DFT results

Formula & Space group & Case & Functional & Remark & Result \\
\hline
ScMnAsO & P4/nmm, #129 & (102)-oriented surface, MnO termination above As & r2SCAN meta-GGA & - & outer atoms move out from slab middle (Mn) 0.41 Å; outer atoms move out from slab middle (O) -0.22 Å \\
K$_2$NaFeO$_3$ & Cmme, #67 & (001)-oriented surface, a half-occupied layer of Na termination above K & r²SCAN+U & - & filled surface states above valence top 0.15 eV; empty surface states below conduction bottom 1.61 eV; tensile surface stress averaged over directions 0.2 N/m \\
Th2Au & I4/mcm & (110) surface, ending in Th over 2 Au & r2SCAN meta-GGA & - & work function 3.2 eV \\
CsLiCN2 & P2/c & interstitial H, in the growth that favours it most & r²SCAN with HSE06 band edges & - & formation energy with Fermi level in mid gap 1.74 eV \\
Ti2Rh6B & Fm-3m & (110) surface, ending in 2 Rh over Ti2Rh2B & r2SCAN meta-GGA & - & outer atoms move out from slab middle (Rh) -0.19 Å \\
wurtz-stannite CCdTS & - & $\mathrm{V_{S}}$, site 4b at 0.26 0.15 0.36, in the growth that favours it most & r²SCAN with HSE06 band edges & further charges may be stable & formation energy with Fermi level at valence band top (charge 0) 0.89 eV \\
Ag$_2$BeSiSe$_4$ & I$\bar{4}$, #82 & $\mathrm{Se_{Si}}$ & r²SCAN with HSE06 band edges & further charges may be stable & unpaired electrons (charge +1) 1; unpaired electrons (charge 0) 0.00; unpaired electrons (charge -1) 1; unpaired electrons (charge -2) 0.00 \\
CdInSbTe & R3m, #160 & $\mathrm{V_{Sb}}$, in the growth that favours it most & r²SCAN+rVV10 with HSE06 band edges & further charges may be stable & formation energy with Fermi level at valence band top (charge +3) 1.79 eV; formation energy with Fermi level at valence band top (charge +2) 2.03 eV; formation energy with Fermi level at valence band top (charge +1) 1.70 eV; formation energy with Fermi level at valence band top (charge 0) 2.29 eV; formation energy with Fermi level at valence band top (charge -1) 2.38 eV; formation energy with Fermi level at valence band top (charge -2) 3.64 eV \\
L12 trititanium aluminide & Pm$\bar{3}$m, #221 & (110)-oriented surface, a half-occupied layer of TiAl termination above 2 Ti & r2SCAN meta-GGA & - & work function 4.1 eV \\
ZrPdCuSi$_2$ & I$\bar{4}$m2, #119 & dilute Au dopant & r2SCAN meta-GGA & it replaces Pd & heat of solution at saturation 0.17 eV; change of volume 3.0 Å³ per solute atom \\
B4 zinc(II) oxide & - & $\mathrm{Cu_{i}}$ & DD-RSH-CAM & - & transition level above valence band (+2/+1) 2.73 eV; transition level below conduction band (+2/+1) 1.19 eV; transition level above valence band (+1/0) 3.89 eV; transition level below conduction band (+1/0) 0.03 eV \\
BaGeO3 & P212121 & - & r2SCAN meta-GGA & - & nearest neighbours (Ge–O) 1.72 Å; nearest neighbours (Ba–O) 2.65 Å \\